r²SCAN+rVV10 run on CsKCa2As2 [P4mm, No. 99] finished: splitting of the top two valence bands = 0.23 eV
r²SCAN+rVV10 run on Cd2SnS4 [I-4, No. 82] finished: splitting of the top two valence bands = 0.00 eV